Simulation summary

Within harmonic transition-state theory on r2SCAN+rVV10//rev-vdW-DF2, NbBr$_{4}$_ads → NbBr$_{3}$_ads + Br_ads on silicon-terminated NbSi$_{2}$(10$\bar{1}$2) (remark: the same calculation in rev-vdW-DF2 missed its lab check on barriers; the surface itself rearranges) is found to have a log10 k$_{b}$ (s⁻¹ per site, unit coverages) at 300 °C of 4.3.
Within harmonic transition-state theory on rev-vdW-DF2, the dissociation step *RuH(PF$_{2}$)(PF$_{3}$)$_{2}$ → *RuH(PF$_{3}$)$_{2}$ + *PF$_{2}$ on the (0001) facet of Ru (remark: this method missed its lab check on barriers; a bond is so stretched that an adsorbate may be little more than its pieces; a ligand is bound by another atom than usual; the saddle has no imaginary mode on a rigid slab; an earlier saddle may be higher) is found to have a log10 k$_{b}$ (s⁻¹ per site, unit coverages) at 300 °C of 8.9.
SiHI$_{2}$(a) → SiHI(a) + I(a) on CoSi(100)-Co/Si was studied in harmonic transition-state theory on r2SCAN+rVV10//rev-vdW-DF2 (remark: the same calculation in rev-vdW-DF2 missed its lab check on barriers; a bond is so stretched that an adsorbate may be little more than its pieces; the slab's lower magnetic state isn't used), where its log10 k$_{b}$ (s⁻¹ per site, unit coverages) at 300 °C equals 10.5.
Within harmonic transition-state theory on RPBE//rev-vdW-DF2, dissociation of surface-bound cyclo[CH$_{2}$CH$_{2}$CH$_{2}$CHCH] into cyclo[CH$_{2}$CH$_{2}$CHCHCH]* and H* on Al$_{3}$Ta(110) terminated by Al (remark: a lower minimum than the products' lies just after the saddle) is found to have a log10 k$_{b}$ (s⁻¹ per site, unit coverages) at 300 °C of 4.1.
the reaction CHOH* → COH* + H* on Mo/N-terminated β-Mo2N(001) was studied in harmonic transition-state theory on optB88-vdW//rev-vdW-DF2 (remark: the same calculation in rev-vdW-DF2 missed its lab check on barriers; only an estimate, as no saddle converged), where its log10 k$_{b}$ (s⁻¹ per site, unit coverages) at 300 °C equals 5.6.
Within harmonic transition-state theory on RPBE//rev-vdW-DF2, CH$_{3}$C(CH$_{2}$)N(a) → CH$_{2}$C(CH$_{2}$)N(a) + H(a) on NiSi(111)-Ni/Si (remark: the surface itself rearranges) is found to have a log10 k$_{b}$ (s⁻¹ per site, unit coverages) at 300 °C of 1.8.
Within harmonic transition-state theory on RPBE//rev-vdW-DF2, the elementary step RhF$_{5}$* + AlH$_{3}$F* → RhHF$_{5}$* + AlH$_{2}$F* on Al/Rh-terminated RhAl(110) (remark: the surface itself rearranges; only an estimate, as no saddle converged; further bonds break past the saddle) is found to have a log10 k$_{b}$ (s⁻¹ per site, unit coverages) at 300 °C of 9.4.
HCHO(ads) → CH$_{2}$(ads) + O(ads) on the Pt(111) surface was studied in harmonic transition-state theory on RPBE//rev-vdW-DF2, where its log10 k$_{b}$ (s⁻¹ per site, unit coverages) at 300 °C equals 2.2 and its log10 of the reaction probability per gas-surface collision at 300 °C equals -18.8.